First-principles data

Q: What does r2SCAN+rVV10 give for parallel bilayer GaSe sliding from the AbbA BccB to the AbbA CaaC configuration (at +2% biaxial strain, sites lettered from the bottom, anions in capitals) (remark: not checked against measurements)?
A: The shear domain wall energy (Frenkel-Kontorova model) is 0.705 eV/nm, the Frenkel-Kontorova tensile soliton energy is 1.108 eV/nm and the tensile domain wall width (Frenkel-Kontorova model) is 6.74 nm.

Task: estimate the r2SCAN+rVV10 result for an antiparallel bilayer of CdI2-type ZnBr2 sliding from AbC AcB to AbC BaC stacking (sites lettered from the bottom, anions in capitals) (remark: not checked against measurements; rough, as the fitted sliding curve is poor).
Answer: shear domain wall energy (Frenkel-Kontorova model) 0.396 eV/nm, Frenkel-Kontorova tensile soliton energy 0.714 eV/nm and tensile domain wall width (Frenkel-Kontorova model) 5.87 nm

Task: estimate the rev-vdW-DF2 result for a WSSe homobilayer with atomic sequence Se-W-S-S-W-Se from the bottom, on the sliding pathway from AbA BcB to AbA CaC (at +4% biaxial strain, sites lettered from the bottom, anions in capitals) (remark: not checked against measurements; sensitive to the choice of valence shells).
Answer: shear domain wall energy (Frenkel-Kontorova model) 0.912 eV/nm, Frenkel-Kontorova tensile soliton energy 1.443 eV/nm and tensile domain wall width (Frenkel-Kontorova model) 5.55 nm

Q: What does LDA give for a MoSSe homobilayer with atomic sequence Se-Mo-S-S-Mo-Se from the bottom, on the sliding pathway from AbA BcB to AbA CaC (under a vertical pressure of 8 GPa, sites lettered from the bottom, anions in capitals) (remark: not checked against measurements)?
A: The shear domain wall energy (Frenkel-Kontorova model) is 1.957 eV/nm, the Frenkel-Kontorova tensile soliton energy is 3.128 eV/nm and the tensile domain wall width (Frenkel-Kontorova model) is 3.00 nm.

Task: estimate the r2SCAN+rVV10 result for a parallel-stacked MoGe2N4 bilayer on the sliding path from AbBcBbA BcCaCcB to AbBcBbA CaAbAaC stacking (sites lettered from the bottom, anions in capitals) (remark: not checked against measurements).
Answer: shear domain wall energy (Frenkel-Kontorova model) 1.726 eV/nm, Frenkel-Kontorova tensile soliton energy 2.959 eV/nm and tensile domain wall width (Frenkel-Kontorova model) 9.86 nm

Q: What does r2SCAN+rVV10 give for a bilayer of α-In2Se3-type In2S3 (fourfold side up) on α-In2Se3-type In2S3 (fourfold side down) sliding from AbBcA BaCcB to AbBcA CbAaC stacking (under a vertical pressure of 1 GPa, sites lettered from the bottom, anions in capitals) (remark: not checked against measurements; a layer's own planes slip at some shifts, so it may keep its form only by symmetry)?
A: The shear domain wall energy (Frenkel-Kontorova model) is 0.901 eV/nm, the Frenkel-Kontorova tensile soliton energy is 1.612 eV/nm and the tensile domain wall width (Frenkel-Kontorova model) is 5.20 nm.